1. tetragonal AlPd8 [I4/mmm, #139]: LAK D(E) averaged from about 0.4 eV below to about 0.4 eV above E_F 0.955 states/eV per atom
2. rhombohedral Pt3Sr [R-3m, #166], neutral vacant Pt site (site 2 of 3), supercell size: 36 atoms: DFT (PBEsol) D(E) averaged from about 0.4 eV below to about 0.4 eV above E_F 0.562 states/eV per atom